Computed values

formula	space group	system	method	remark	result
monoclinic Pb3Sb2O8	C2/m, no. 12	-	r2SCAN+rVV10	-	mh* (harmonic average over directions) 1.382 m_e
rhombohedral Ca3SeO6	R-3, no. 148	-	HSE06 hybrid DFT	-	calculated minimum direct energy gap 5.330 eV; mh* (harmonic average over directions) 2.259 m_e
monoclinic SrMgSCl2	P2/m, no. 10	-	r2SCAN meta-GGA	doubtful: it includes the strain energy of another functional's geometry	formation enthalpy -2.24 eV per atom
rhombohedral PbSi8C	R3m, no. 160	-	DFT-LDA	doubtful	electronic density of states near the Fermi level (within about 0.2 eV) 0.117 states/eV per atom
hexagonal In3AuAl3Ge2	P-62m, no. 189	biaxial ε∥ = +1.2%, (10-10) plane	DFT (PBEsol)	-	electronic density of states near the Fermi level (within about 0.2 eV) 0.378 states/eV per atom; mean biaxial stress (tension positive) 1.389 GPa
tetragonal K5CoSeO2	P4/mmm, no. 123	-	MACE-MPA-0 (machine-learned potential)	-	GH 8.56 GPa; polycrystalline Young's modulus (Hill) 22.50 GPa; stiffness matrix element C11 34.73 GPa; stiffness matrix element C12 4.60 GPa; stiffness matrix element C13 13.14 GPa; stiffness matrix element C33 61.36 GPa
tetragonal Ba2Pt3CuSn4	P-4m2, no. 115	[001] axis strained uniaxially by +3%	HISS+SOC	-	electronic density of states near the Fermi level (within about 0.2 eV) 0.408 states/eV per atom
tetragonal CoRh	P4/nmm, no. 129	-	DFT (PBEsol)	-	bulk modulus 251 GPa